Computed values

* C₄H₁₄CuK₂N₆O₈ (No. 14): r2SCAN+rVV10 K_0 21 GPa
* CdPd₃O₄ (No. 223): DFT-r2SCAN K_0 193 GPa
* Rb2Mg(H2P2O7)2·2H2O (P-1): DFT-r2SCAN K_0 24 GPa
* SrPdGaSi2 (I-4m2): DFT-r2SCAN K_0 90 GPa
* ZrCo₃B₂ (No. 166): DFT-r2SCAN K_0 262 GPa
* MgAl₂SnO₆ (No. 146): DFT-r2SCAN K_0 203 GPa
* Cr₃CoB₃ (No. 63): DFT-r2SCAN K_0 221 GPa
* In₂CrSe₄ (No. 74): r2SCAN+rVV10 K_0 62 GPa
* Mg₂Rh₄AlSn (No. 123): DFT-r2SCAN K_0 170 GPa
* RhIrO4 (I41md): DFT-r2SCAN K_0 280 GPa
* Ba₂Au₂BiSb (No. 187): r2SCAN+rVV10 K_0 50 GPa
* NiHfF₆ (No. 148): r2SCAN+U K_0 15 GPa